Mg3MoO6 (R3); vdW-DF-cx; density 4.16 g/cm³; energy above competing phases 24 meV/atom
NaH2AsO4·H2O (P2_1/m); r2SCAN+rVV10; density 2.74 g/cm³; energy above competing phases -4 meV/atom; cohesive energy 3.88 eV/atom [experimental value: NaH2AsO4(H2O) (phase not stated): density = 2.535 g/cm³ (given as specific gravity)]
Pt2TiSi (Pnma); r²SCAN; density 12.73 g/cm³; energy above competing phases 79 meV/atom; cohesive energy 6.08 eV/atom; states at Fermi level 0.35 per eV per atom
Mn5Si3 (P6_3/mcm); PBEsol; density 6.75 g/cm³; energy above competing phases 59 meV/atom; states at Fermi level 1.19 per eV per atom [experimental value: density = 5.985 g/cm³ (X-ray)]
beta-Al2TiO5; r2SCAN+rVV10; density 3.74 g/cm³; energy above competing phases 33 meV/atom; cohesive energy 6.67 eV/atom [experimental value: density = 3.68 g/cm³]
BaLa4Ti4O15 (P3c1); r²SCAN; density 6.14 g/cm³; energy above competing phases 11 meV/atom; cohesive energy 6.89 eV/atom
BaMg5Sb4 (P-3m1); r2SCAN+rVV10; density 4.27 g/cm³; energy above competing phases 12 meV/atom; cohesive energy 2.96 eV/atom
ZnZrN2 (I4_1/amd); r2SCAN+rVV10; density 6.68 g/cm³; energy above competing phases 68 meV/atom; cohesive energy 5.42 eV/atom
Zr5GaSn3 (P6_3/mcm); PBEsol; density 7.82 g/cm³; energy above competing phases -66 meV/atom; states at Fermi level 0.66 per eV per atom
Ba7Cu24CoO32 (Fmm2); r2SCAN+U; density 5.42 g/cm³; energy above competing phases 46 meV/atom
CuNi3O6 (P-1); r²SCAN; density 5.47 g/cm³; energy above competing phases 27 meV/atom; cohesive energy 4.44 eV/atom; states at Fermi level 0.16 per eV per atom
La2Zn17 (R-3m); r²SCAN; density 7.46 g/cm³; energy above competing phases -2 meV/atom; cohesive energy 2.03 eV/atom; states at Fermi level 0.21 per eV per atom
VCuAl2 (P4/mmm); r²SCAN; density 5.17 g/cm³; energy above competing phases 60 meV/atom; cohesive energy 4.18 eV/atom; states at Fermi level 0.35 per eV per atom
Sb8Te3 (R-3m); r²SCAN; density 6.26 g/cm³; energy above competing phases 4 meV/atom; cohesive energy 2.52 eV/atom; states at Fermi level 0.06 per eV per atom
Mg2MnPd5 (Pbam); r²SCAN; density 8.66 g/cm³; energy above competing phases 8 meV/atom; cohesive energy 3.97 eV/atom; states at Fermi level 0.29 per eV per atom
ScTe (Fm-3m), spin-unpolarized; r²SCAN; density 5.62 g/cm³; cohesive energy 4.41 eV/atom; states at Fermi level 0.749 per eV per atom [experimental value: ScTe (hexagonal, P63/mmc): density = 5.65 g/cm³ (298 K)]